DFT (r2SCAN) run on zirconium disilicide (Cmcm), vacancy-assisted niobium migration, on Zr's site, paired with a vacancy of Zr, axes c < a < b finished: QTAIM (Bader) net atomic charge of Nb at the saddle point = 0.46 e, local magnetic moment on Nb in the transition state = 0 μ_B, relaxation volume at the saddle point = 16.2 Å^3, nearest niobium-silicon distance at the transition state = 2.33 Å, nearest niobium-zirconium distance at the transition state = 2.98 Å
DFT (r2SCAN) run on Nb at an Ta site in a-Ta39Al14N47, mean over sites (remark: a learned potential made the glass) finished: Bader effective charge of Nb, positive for electron loss = 1.30 e, Bader volume of Nb = 14.0 Å^3, μ(Nb) = 0 μ_B, shortest Nb–X distance (X = any atom) = 2.10 Å